Relaxed structures from a DFT study of Ni on Si's site at the Frank partial of vacancy type in Si (Fd-3m)

They can include metastable forms and reference structures, such as a clean host or a free molecule. Learned potentials proposed many of the starting structures, and made any amorphous part.

The defect in the dipole's cell (NiSi615, charge +1, net moment 1 μB), relaxed in r2SCAN:
616
Lattice="21.269 -20.057 -2.2998 19.0102 20.057 1.6686 0 0 15.3992" pbc="T T T"
Si 34.022 -6.062 -0.564
Si 34.033 -3.668 -0.576
Si 36.262 -2.795 -0.593
Si 31.847 -7.07 -0.533
Si 29.63 -3.231 -0.536
Si 22.971 -13.384 -0.354
Si 23.006 -11.03 -0.363
Si 29.696 -10.608 -0.44
Si 25.236 -10.16 -0.394
Si 25.275 -7.799 -0.398
Si 20.736 -7.284 -0.362
Si 27.466 -6.804 -0.432
Si 20.742 -4.974 -0.364
Si 27.512 -4.426 -0.412
Si 16.354 -4.159 -0.355
Si 22.946 -4.193 -0.376
Si 18.404 -17.277 -0.315
Si 20.68 -16.523 -0.33
Si 20.713 -14.172 -0.33
Si 16.164 -13.318 -0.285
Si 16.184 -10.953 -0.284
Si 18.468 -10.334 -0.323
Si 18.494 -8.013 -0.337
Si 14.017 -6.872 -0.291
Si 14.043 -4.538 -0.333
Si 22.839 -1.907 -0.348
Si 24.957 -1.056 -0.342
Si 11.749 -9.705 -0.183
Si 11.725 -7.317 -0.157
Si 24.905 1.204 -0.191
Si 7.345 -6.05 -0.075
Si 7.379 -3.633 -0.034
Si 9.651 -2.886 -0.042
Si 0.538 0.393 0.037
Si 2.791 -0.379 0.056
Si 7.298 0.436 0.142
Si 27.175 1.444 0.104
Si 9.54 -0.351 0.251
Si 30.766 0.351 1.204
Si 13.204 -1.367 1.261
Si 32.983 -0.444 1.282
Si 39.679 -0.379 1.332
Si 37.435 0.395 1.324
Si 30.717 -6.36 1.408
Si 30.753 -3.943 1.39
Si 32.912 -2.885 1.355
Si 15.486 -1.138 1.405
Si 30.596 2.91 1.411
Si 32.863 3.658 1.4
Si 32.899 6.08 1.43
Si 26.344 -13.261 1.543
Si 26.374 -10.885 1.527
Si 28.558 -9.893 1.49
Si 28.599 -7.504 1.483
Si 24.113 -7.135 1.534
Si 24.122 -4.806 1.543
Si 26.309 -3.851 1.522
Si 19.643 -1.915 1.526
Si 15.467 1.127 1.501
Si 28.536 7.369 1.506
Si 28.509 9.755 1.532
Si 21.826 -17.287 1.596
Si 24.089 -16.492 1.582
Si 17.293 -14.123 1.633
Si 24.113 -14.128 1.569
Si 19.571 -13.422 1.602
Si 19.603 -11.083 1.598
Si 21.858 -10.314 1.567
Si 15.095 -10.091 1.649
Si 21.886 -7.981 1.561
Si 15.099 -7.745 1.63
Si 17.39 -7.237 1.59
Si 17.42 -4.939 1.573
Si 19.641 -4.22 1.561
Si 12.967 -3.65 1.592
Si 26.102 -1.551 1.619
Si 21.791 -1.14 1.571
Si 21.732 1.161 1.644
Si 17.583 1.948 1.559
Si 23.927 4.206 1.648
Si 26.245 6.934 1.618
Si 24.06 10.992 1.619
Si 24.077 13.352 1.633
Si 12.82 -10.639 1.725
Si 23.871 1.934 1.721
Si 17.343 4.222 1.671
Si 12.761 4.409 1.739
Si 26.224 4.604 1.651
Si 19.534 5.009 1.661
Si 19.529 7.316 1.673
Si 14.973 7.799 1.718
Si 21.763 8.051 1.651
Si 15.005 10.16 1.725
Si 21.779 10.369 1.654
Si 17.23 11.042 1.694
Si 17.261 13.395 1.698
Si 19.515 14.19 1.674
Si 19.542 16.54 1.685
Si 21.816 17.296 1.674
Si 8.404 -6.988 1.834
Si 10.651 -6.362 1.794
Si 10.66 -3.944 1.84
Si 12.785 6.788 1.758
Si 10.548 10.584 1.781
Si 3.957 -3.545 1.923
Si 6.232 -2.802 1.91
Si 10.68 3.135 1.937
Si 6.207 3.655 1.944
Si 6.217 6.049 1.916
Si 8.398 7.045 1.883
Si 6.174 -0.389 2.041
Si 3.929 0.406 1.997
Si 3.967 2.799 1.956
Si 27.698 0.145 2.063
Si 10.575 0.669 2.233
Si 29.699 -0.686 3.035
Si 12.636 -0.117 3.132
Si 36.301 -0.399 3.243
Si 34.074 0.403 3.222
Si 31.857 -7.082 3.325
Si 34.025 -6.061 3.287
Si 34.041 -3.666 3.279
Si 29.578 -3.161 3.276
Si 36.267 -2.793 3.261
Si 34.001 2.819 3.311
Si 36.27 3.569 3.29
Si 29.699 -10.613 3.406
Si 27.462 -6.806 3.414
Si 27.496 -4.428 3.425
Si 16.47 -1.9 3.356
Si 18.615 -1.134 3.443
Si 14.264 1.581 3.432
Si 29.596 3.984 3.368
Si 29.603 6.405 3.407
Si 31.847 7.028 3.369
Si 18.394 -17.28 3.547
Si 20.674 -16.528 3.526
Si 20.708 -14.177 3.525
Si 22.968 -13.389 3.499
Si 23.003 -11.036 3.489
Si 18.46 -10.343 3.528
Si 25.234 -10.166 3.458
Si 18.482 -8.024 3.514
Si 25.271 -7.807 3.452
Si 20.722 -7.299 3.489
Si 20.722 -4.992 3.486
Si 14.033 -4.545 3.519
Si 16.341 -4.168 3.498
Si 22.921 -4.214 3.471
Si 22.758 -1.933 3.515
Si 24.861 -1.101 3.517
Si 18.554 1.166 3.506
Si 25.15 7.8 3.541
Si 25.153 10.14 3.537
Si 27.43 10.681 3.473
Si 16.156 -13.324 3.566
Si 16.177 -10.961 3.567
Si 14.01 -6.879 3.561
Si 20.692 1.943 3.556
Si 27.291 3.704 3.576
Si 13.963 3.858 3.637
Si 20.631 4.248 3.577
Si 16.147 4.811 3.608
Si 22.842 4.978 3.567
Si 16.143 7.14 3.632
Si 22.865 7.275 3.57
Si 18.365 7.997 3.604
Si 18.382 10.33 3.613
Si 20.634 11.106 3.585
Si 20.662 13.445 3.595
Si 16.117 14.133 3.629
Si 22.939 14.15 3.567
Si 16.137 16.496 3.63
Si 18.393 17.3 3.616
Si 11.743 -9.711 3.668
Si 11.719 -7.322 3.695
Si 24.828 1.162 3.681
Si 11.649 7.48 3.697
Si 11.687 9.869 3.699
Si 13.865 10.876 3.658
Si 13.894 13.253 3.657
Si 7.346 -6.05 3.777
Si 7.381 -3.633 3.817
Si 9.654 -2.886 3.809
Si 9.542 6.311 3.805
Si 2.787 -0.379 3.916
Si 0.531 0.393 3.905
Si 27.095 1.416 3.903
Si 7.347 2.872 3.871
Si 9.533 3.882 3.855
Si 7.301 0.436 3.988
Si 9.543 -0.352 4.098
Si 30.701 0.367 5.008
Si 13.203 -1.367 5.118
Si 32.927 -0.436 5.104
Si 30.705 -6.337 5.24
Si 30.72 -3.906 5.204
Si 32.89 -2.875 5.192
Si 39.652 -0.379 5.198
Si 37.39 0.392 5.198
Si 32.849 3.654 5.25
Si 28.561 -9.899 5.334
Si 28.604 -7.513 5.319
Si 15.485 -1.139 5.272
Si 30.579 2.911 5.258
Si 32.891 6.075 5.28
Si 21.83 -17.288 5.446
Si 24.092 -16.492 5.432
Si 24.115 -14.129 5.42
Si 26.346 -13.263 5.393
Si 19.593 -11.092 5.449
Si 26.375 -10.887 5.377
Si 21.85 -10.323 5.418
Si 21.876 -7.99 5.41
Si 17.382 -7.245 5.442
Si 24.104 -7.145 5.382
Si 17.41 -4.947 5.426
Si 24.108 -4.817 5.386
Si 19.628 -4.228 5.413
Si 26.296 -3.868 5.365
Si 12.966 -3.652 5.444
Si 19.605 -1.922 5.386
Si 26.063 -1.572 5.434
Si 21.742 -1.144 5.433
Si 15.461 1.125 5.374
Si 17.573 1.946 5.448
Si 28.529 7.36 5.353
Si 28.505 9.748 5.382
Si 17.274 -14.135 5.488
Si 19.557 -13.432 5.455
Si 15.086 -10.1 5.5
Si 15.092 -7.754 5.481
Si 21.677 1.156 5.499
Si 17.341 4.222 5.521
Si 23.909 4.206 5.49
Si 26.205 4.612 5.477
Si 19.532 5.01 5.503
Si 26.234 6.94 5.459
Si 19.527 7.317 5.523
Si 21.761 8.05 5.499
Si 21.779 10.368 5.503
Si 17.23 11.042 5.546
Si 24.058 10.999 5.468
Si 24.077 13.357 5.482
Si 19.514 14.19 5.527
Si 19.54 16.541 5.54
Si 21.814 17.295 5.527
Si 12.812 -10.65 5.577
Si 10.649 -6.367 5.646
Si 23.806 1.936 5.57
Si 12.761 4.409 5.59
Si 12.785 6.788 5.609
Si 14.974 7.799 5.568
Si 15.005 10.16 5.577
Si 10.552 10.576 5.635
Si 17.26 13.395 5.552
Si 8.403 -6.995 5.686
Si 10.659 -3.947 5.692
Si 8.4 7.042 5.731
Si 3.959 -3.546 5.774
Si 6.233 -2.801 5.76
Si 3.938 0.407 5.846
Si 3.969 2.8 5.805
Si 10.679 3.136 5.787
Si 6.208 3.656 5.792
Si 6.217 6.05 5.765
Si 6.181 -0.388 5.889
Si 27.643 0.138 5.86
Si 10.566 0.67 6.08
Si 29.632 -0.691 6.839
Si 12.619 -0.12 6.984
Si 34.01 -6.053 7.138
Si 34.011 -3.656 7.127
Si 29.566 -3.157 7.115
Si 36.242 -2.793 7.114
Si 36.214 -0.399 7.117
Si 33.936 0.39 7.105
Si 36.242 3.556 7.147
Si 31.833 -7.052 7.174
Si 27.508 -4.458 7.249
Si 16.481 -1.898 7.224
Si 33.956 2.807 7.173
Si 29.569 3.975 7.216
Si 31.833 7.016 7.221
Si 22.968 -13.389 7.348
Si 23.003 -11.036 7.339
Si 29.695 -10.607 7.258
Si 25.233 -10.168 7.307
Si 25.27 -7.808 7.299
Si 20.715 -7.306 7.34
Si 27.468 -6.828 7.25
Si 20.715 -4.999 7.336
Si 22.914 -4.225 7.317
Si 18.629 -1.132 7.321
Si 24.824 -1.118 7.316
Si 14.24 1.581 7.29
Si 29.588 6.396 7.26
Si 27.427 10.671 7.326
Si 18.395 -17.282 7.39
Si 20.675 -16.528 7.373
Si 20.709 -14.177 7.373
Si 16.131 -13.341 7.42
Si 16.163 -10.977 7.418
Si 18.448 -10.353 7.379
Si 18.475 -8.033 7.365
Si 14.008 -6.883 7.413
Si 14.036 -4.547 7.373
Si 16.345 -4.167 7.354
Si 22.728 -1.947 7.362
Si 18.587 1.168 7.386
Si 20.733 1.95 7.45
Si 27.256 3.755 7.413
Si 20.618 4.251 7.424
Si 22.822 4.976 7.408
Si 22.86 7.275 7.421
Si 25.139 7.806 7.383
Si 25.147 10.143 7.384
Si 20.635 11.105 7.435
Si 20.663 13.443 7.444
Si 22.941 14.149 7.418
Si 11.737 -9.722 7.52
Si 11.717 -7.33 7.547
Si 24.752 1.146 7.521
Si 13.964 3.861 7.489
Si 16.15 4.814 7.461
Si 16.143 7.142 7.483
Si 18.366 7.997 7.456
Si 18.384 10.329 7.464
Si 13.863 10.878 7.511
Si 13.889 13.256 7.512
Si 16.114 14.135 7.483
Si 16.131 16.499 7.488
Si 18.388 17.301 7.472
Si 7.345 -6.051 7.626
Si 11.649 7.481 7.551
Si 11.686 9.871 7.556
Si 7.38 -3.633 7.666
Si 9.653 -2.886 7.659
Si 0.541 0.392 7.747
Si 27.006 1.474 7.65
Si 7.347 2.872 7.72
Si 9.532 3.884 7.706
Si 9.541 6.313 7.657
Si 2.794 -0.38 7.76
Si 7.301 0.437 7.839
Si 9.54 -0.351 7.948
Si 30.413 0.348 8.933
Si 13.191 -1.368 8.969
Si 32.756 -0.462 9.014
Si 39.661 -0.381 9.03
Si 37.402 0.39 9.021
Si 30.685 -6.317 9.103
Si 30.678 -3.875 9.079
Si 32.858 -2.89 9.058
Si 26.16 -1.661 9.111
Si 15.472 -1.138 9.123
Si 30.494 2.872 9.123
Si 32.793 3.627 9.112
Si 32.857 6.047 9.135
Si 26.346 -13.263 9.242
Si 26.375 -10.887 9.227
Si 28.557 -9.894 9.188
Si 28.593 -7.505 9.179
Si 24.106 -7.149 9.234
Si 24.111 -4.821 9.23
Si 26.313 -3.945 9.194
Si 15.448 1.127 9.222
Si 28.513 7.338 9.212
Si 28.501 9.733 9.237
Si 21.83 -17.289 9.292
Si 24.092 -16.492 9.28
Si 17.28 -14.132 9.332
Si 24.115 -14.13 9.269
Si 19.561 -13.428 9.302
Si 19.598 -11.087 9.297
Si 21.853 -10.32 9.269
Si 21.882 -7.986 9.259
Si 15.081 -7.773 9.332
Si 17.378 -7.25 9.294
Si 17.419 -4.948 9.28
Si 19.645 -4.22 9.27
Si 12.963 -3.653 9.294
Si 19.649 -1.914 9.259
Si 21.797 -1.122 9.305
Si 17.558 1.95 9.297
Si 23.894 4.188 9.318
Si 26.169 4.642 9.326
Si 26.215 6.96 9.307
Si 24.059 10.993 9.322
Si 24.077 13.352 9.334
Si 12.775 -10.7 9.426
Si 15.06 -10.128 9.35
Si 21.774 1.175 9.391
Si 17.346 4.226 9.376
Si 12.761 4.409 9.44
Si 19.54 5.011 9.363
Si 19.527 7.317 9.375
Si 14.974 7.799 9.418
Si 21.762 8.051 9.351
Si 15.006 10.159 9.426
Si 21.779 10.368 9.354
Si 17.231 11.041 9.395
Si 17.262 13.393 9.4
Si 19.516 14.189 9.376
Si 19.543 16.539 9.388
Si 21.817 17.294 9.376
Si 8.402 -6.993 9.534
Si 10.648 -6.367 9.495
Si 10.657 -3.948 9.541
Si 27.661 0.104 9.471
Si 23.946 1.905 9.519
Si 12.786 6.786 9.46
Si 10.542 10.594 9.485
Si 3.96 -3.547 9.623
Si 6.233 -2.801 9.609
Si 10.678 3.137 9.637
Si 6.209 3.656 9.643
Si 6.218 6.05 9.615
Si 8.399 7.046 9.582
Si 6.18 -0.389 9.739
Si 3.938 0.406 9.694
Si 3.971 2.799 9.655
Si 10.563 0.672 9.931
Si 12.614 -0.119 10.836
Si 36.246 -0.403 10.923
Si 33.986 0.392 10.901
Si 31.841 -7.068 11.01
Si 34.015 -6.06 10.983
Si 34.021 -3.666 10.972
Si 29.521 -3.139 11.018
Si 36.251 -2.796 10.954
Si 33.968 2.808 11.008
Si 36.249 3.56 10.987
Si 29.695 -10.608 11.108
Si 27.459 -6.821 11.116
Si 27.487 -4.449 11.131
Si 16.473 -1.899 11.067
Si 25.199 -0.912 11.114
Si 29.39 -0.631 11.065
Si 14.236 1.581 11.141
Si 29.369 3.77 11.093
Si 29.486 6.271 11.117
Si 31.757 6.939 11.072
Si 18.399 -17.281 11.233
Si 20.677 -16.527 11.219
Si 20.711 -14.177 11.22
Si 22.969 -13.389 11.196
Si 23.004 -11.037 11.188
Si 18.473 -10.318 11.225
Si 25.234 -10.169 11.158
Si 18.514 -7.989 11.212
Si 25.269 -7.811 11.153
Si 20.766 -7.237 11.187
Si 20.8 -4.907 11.184
Si 14.034 -4.547 11.219
Si 16.343 -4.167 11.201
Si 23.027 -4.077 11.17
Si 22.985 -1.741 11.196
Si 18.619 -1.131 11.162
Si 18.575 1.168 11.224
Si 26.977 3.513 11.238
Si 25.144 7.798 11.25
Si 25.15 10.138 11.242
Si 27.427 10.675 11.174
Si 16.151 -13.32 11.261
Si 16.184 -10.952 11.265
Si 14.008 -6.882 11.26
Si 25.452 1.567 11.328
Si 20.72 1.945 11.286
Si 13.963 3.862 11.339
Si 20.641 4.251 11.281
Si 16.149 4.816 11.311
Si 22.854 4.971 11.266
Si 16.143 7.143 11.334
Si 22.862 7.27 11.27
Si 18.366 7.998 11.307
Si 18.384 10.33 11.314
Si 20.636 11.105 11.286
Si 20.664 13.443 11.294
Si 16.113 14.133 11.328
Si 22.941 14.148 11.269
Si 16.13 16.497 11.329
Si 18.387 17.299 11.315
Si 11.737 -9.722 11.365
Si 11.717 -7.33 11.393
Si 11.648 7.482 11.396
Si 11.685 9.872 11.396
Si 13.862 10.879 11.356
Si 13.888 13.256 11.354
Si 7.345 -6.05 11.476
Si 7.38 -3.633 11.516
Si 9.652 -2.886 11.509
Si 9.541 6.314 11.506
Si 2.793 -0.38 11.607
Si 0.54 0.391 11.589
Si 7.347 2.872 11.57
Si 9.531 3.884 11.556
Ni 27.224 0.06 11.656
Si 7.299 0.437 11.689
Si 9.538 -0.351 11.798
Si 13.19 -1.368 12.817
Si 32.955 -0.453 12.842
Si 30.724 0.36 12.837
Si 30.707 -6.346 12.939
Si 30.721 -3.921 12.907
Si 32.894 -2.888 12.9
Si 39.663 -0.38 12.871
Si 37.406 0.391 12.856
Si 32.822 3.645 12.943
Si 28.558 -9.893 13.039
Si 28.597 -7.505 13.033
Si 15.471 -1.139 12.968
Si 30.54 2.878 12.985
Si 32.879 6.065 12.977
Si 21.83 -17.288 13.141
Si 24.092 -16.492 13.13
Si 24.115 -14.129 13.118
Si 19.567 -13.421 13.148
Si 26.346 -13.263 13.093
Si 19.604 -11.079 13.145
Si 26.376 -10.887 13.078
Si 21.859 -10.309 13.114
Si 21.892 -7.972 13.109
Si 17.401 -7.227 13.139
Si 24.117 -7.125 13.08
Si 17.438 -4.928 13.12
Si 24.138 -4.791 13.094
Si 19.665 -4.204 13.108
Si 26.327 -3.855 13.075
Si 12.963 -3.653 13.142
Si 19.693 -1.9 13.065
Si 26.204 -1.548 13.149
Si 21.854 -1.113 13.117
Si 15.449 1.126 13.069
Si 17.559 1.949 13.14
Si 28.518 7.343 13.055
Si 28.5 9.737 13.079
Si 17.287 -14.124 13.178
Si 15.099 -10.085 13.197
Si 15.108 -7.739 13.178
Si 21.861 1.183 13.157
Si 24.046 1.935 13.181
Si 17.348 4.226 13.222
Si 23.899 4.212 13.216
Si 26.187 4.583 13.199
Si 19.543 5.011 13.21
Si 26.235 6.915 13.16
Si 19.528 7.317 13.226
Si 21.764 8.047 13.201
Si 21.781 10.366 13.204
Si 17.23 11.042 13.244
Si 24.06 10.993 13.174
Si 17.26 13.394 13.248
Si 24.077 13.352 13.185
Si 19.515 14.189 13.224
Si 19.542 16.539 13.235
Si 21.816 17.294 13.223
Si 12.824 -10.637 13.273
Si 10.648 -6.368 13.343
Si 12.759 4.412 13.289
Si 12.784 6.79 13.308
Si 14.972 7.801 13.267
Si 15.004 10.161 13.274
Si 10.546 10.585 13.327
Si 8.402 -6.994 13.383
Si 10.657 -3.948 13.39
Si 8.399 7.045 13.432
Si 3.958 -3.546 13.472
Si 6.232 -2.801 13.458
Si 3.937 0.407 13.543
Si 3.97 2.799 13.504
Si 10.677 3.138 13.487
Si 6.209 3.656 13.492
Si 6.218 6.049 13.465
Si 6.179 -0.388 13.589
Si 27.887 0.082 13.79
Si 10.561 0.672 13.78
Si 29.801 -0.803 14.719
Si 12.613 -0.119 14.683
Si 36.302 -0.401 14.789
Si 34.07 0.398 14.771
Si 36.261 3.567 14.832
Si 16.499 -1.892 14.899
Si 33.987 2.815 14.852
Si 29.598 3.996 14.931
Si 31.85 7.031 14.919
Si 18.653 -1.128 14.982
Si 18.627 1.172 15.037
Si 14.233 1.582 14.986
Si 29.607 6.412 14.96
Si 27.428 10.673 15.021
Si 20.784 1.948 15.078
Si 27.295 3.727 15.131
Si 20.63 4.248 15.134
Si 22.831 4.978 15.137
Si 22.867 7.274 15.122
Si 25.152 7.783 15.093
Si 25.153 10.128 15.087
Si 20.635 11.105 15.134
Si 20.663 13.443 15.143
Si 22.94 14.15 15.118
Si 13.964 3.862 15.186
Si 16.15 4.817 15.158
Si 16.142 7.144 15.182
Si 11.648 7.482 15.247
Si 18.365 7.998 15.155
Si 11.684 9.872 15.246
Si 18.383 10.33 15.163
Si 13.862 10.877 15.207
Si 13.89 13.254 15.204
Si 16.114 14.134 15.177
Si 16.132 16.497 15.176
Si 18.389 17.3 15.163
Si 7.346 2.872 15.421
Si 9.531 3.883 15.406
Si 9.54 6.314 15.356
